Simulation summary

Task: estimate the rev-vdW-DF2//r2SCAN+rVV10 result for the reaction O-Ni(acac)* + H2O → O-Ni(OH)* + Hacac (co-reactant's ligand exchange; following O-H* + Ni(acac)2 → O-Ni(acac)* + Hacac; the grafted Ni is bonded to one O and one OH of the surface) on SiO2(101) surface (α-cristobalite) bearing 4.9 OH/nm² as single silanols (1.63 nm² cell) (remark: r2SCAN+rVV10 missed its lab check on barriers; the saddle may be that of another motion).
Answer: barrier height referenced to the adsorbed state 1.64 eV, apparent activation energy (TS relative to the separated reactants) 0.99 eV and energetic span δE, max(Ej − Ei) with state j after state i, desorption included 2.05 eV